{"formula": "the fcc Cu(111) / B32 LiAl(110) junction", "case": "listed from the bottom up, matched at 10:2 surface cells, strained by up to 1.2%, each crystal's close-packed rows turned from the last one's by 6°", "xc": "DFT (r2SCAN)", "remark": "an idealized interface", "net Bader charge per area of the lower Cu [e/nm²]": -6.0, "net Bader charge per area of the upper LiAl [e/nm²]": 6.0}
{"formula": "the fcc Cu(111) / 7 atomic planes of Ta-terminated WC-type TaN(0001) / fcc Cu(111) junction", "case": "listed from the bottom up, matched at 4:3:4 surface cells, strained by up to 0.4%, each crystal's close-packed rows turned from the last one's by 30° then 30°, the two leads twinned", "xc": "DFT (r2SCAN)", "remark": "an idealized interface", "net Bader charge per area of the lower Cu [e/nm²]": -3.6, "net Bader charge per area of the TaN [e/nm²]": 7.3, "net Bader charge per area of the upper Cu [e/nm²]": -3.6}